{"formula": "orthorhombic Cs4Au2BiSb", "sg": "#38", "xc": "r2SCAN+rVV10+SOC", "hole effective mass mh* harmonically averaged over directions [m₀]": 1.200}
{"formula": "orthorhombic Cu2SnTe3", "sg": "#44", "case": "+1% biaxial strain in the (010) plane", "xc": "HSE12s", "strain energy [meV atom⁻¹]": 1.686, "mean in-plane stress σ∥ (positive = tensile) [GPa]": 0.910}
{"formula": "triclinic AgAuAlAsS4", "sg": "#1", "xc": "r²SCAN", "enthalpy of formation [eV/atom]": -0.4}
{"formula": "rhombohedral MgSc2SiO6", "sg": "#148", "xc": "BEEF-vdW", "calculated smallest valence-to-conduction band gap at the same k-point [eV]": 4.647}
{"formula": "rhombohedral SnZn3Se4", "sg": "#160", "xc": "r²SCAN", "enthalpy of formation [eV/atom]": -0.6}
{"formula": "orthorhombic MoCo2", "sg": "#71", "case": "+2% biaxial strain in the (001) plane", "xc": "r²SCAN", "magnetic moment [μ_B/atom]": 0.8}
{"formula": "trigonal Ta5W4", "sg": "#164", "xc": "r²SCAN", "mean density of states in a window of roughly ±0.2 eV centred on EF [states/eV per atom]": 0.801}
{"formula": "RbNaBe2P2", "sg": "P4mm", "xc": "r2SCAN+D4", "volume per atom [A^3/atom]": 20}
{"formula": "tetragonal Zr3W2", "sg": "#139", "xc": "GGA-PBEsol", "softest optical mode frequency at q = 0 (negative if unstable) [1/cm]": 62.55}
{"formula": "trigonal TaNb2SiC4", "sg": "#156", "xc": "PET-OMat-S (machine-learned potential)", "elastic stiffness constant C44 [GPa]": 33.55, "ν (Hill average)": 0.367, "vL (polycrystal) [km/s]": 6.218, "polycrystalline shear wave velocity [km/s]": 2.854, "Debye temperature from elastic constants [K]": 402.7}
{"formula": "orthorhombic Sc5YN6", "sg": "#47", "xc": "r²SCAN", "hole effective mass mh* harmonically averaged over directions [m₀]": 0.350, "Hill-averaged shear modulus GH [GPa]": 156.6, "modulus of elasticity (Hill average) [GPa]": 373.6, "ν (Hill average)": 0.193, "vL (polycrystal) [km/s]": 9.481}
{"formula": "rhombohedral Pb3GeO8", "sg": "#148", "xc": "r²SCAN", "remark": "doubtful: the cell and its end members may not have kept one structure", "mixing energy relative to PbO2 and GeO2 in the Pa-3 structure [meV atom⁻¹]": 9.888}
{"formula": "tetragonal Co5Al4Ge", "sg": "#123", "case": "+1% uniaxial strain along [001]", "xc": "MACE-MPA-0 (machine-learned potential)", "volume per atom [A^3/atom]": 12}
{"formula": "tetragonal BaPbF4", "sg": "#123", "xc": "PET-MAD-S 1.6 (machine-learned potential)", "bulk modulus B0 [GPa]": 68}
{"formula": "Sr2AsCl", "sg": "R-3m", "case": "+3% biaxial strain in the (0001) plane, other dimensions held", "xc": "r2SCANh", "calculated smallest valence-to-conduction band gap at the same k-point [eV]": 2.188}
{"formula": "tetragonal Ba2Fe2OSe2F2", "sg": "#139", "xc": "GGA-PBEsol", "enthalpy of formation [eV/atom]": -2.0}